Calculated properties

Formula; System; Theory; Remark; Isotropic ²⁹Si hyperfine coupling a [MHz]; Axial ²⁹Si hyperfine coupling b (A∥ = a + 2b) [MHz]
4H-SiC; C_Si-Cl_C, 4H polytype, charge +2, spin 1/2, on the hexagonal site of Si and the quasi-cubic site of C, about Cs symmetry, nucleus: Si with 4 C at 1.88 to 1.94 Å, 3.06 Å from the atom with the most spin, mean of 2 alike; PBEsol on HSE06 geometries; the isotropic part lacks core polarization; -33.5; -1.68
c-Si; Se_Si-Sn_Si, charge +1, spin 1/2, about C3v symmetry, nucleus: Si with 4 Si at 2.35 to 2.36 Å, 3.87 Å from the atom with the most spin, mean of 3 alike; HSE06; "probably depends on the cell's size; the isotropic part lacks core polarization"; -7.79; -0.59
alpha-quartz SiO2; Os_Si, charge +2, spin 1, about C2 symmetry, nucleus: Si with 4 O at 1.58 to 1.72 Å, 3.27 Å from the atom with the most spin, mean of 2 alike; DD-PBE0 on HSE06 geometries; "the ground state is unsure; the isotropic part lacks core polarization"; -2.99; -0.88
zinc-blende SiGe; interstitial vanadium atom, an ordered alloy, charge +1, spin 2, about Td symmetry, nucleus: Si with 4 Ge at 2.38 to 2.46 Å and 1 V at 2.51 Å, 2.51 Å from the atom with the most spin, mean of 4 alike; PBEsol on HSE06 geometries; "the ground state is unsure; not a gapped ground state in this method; the isotropic part lacks core polarization"; 4.88; 0.53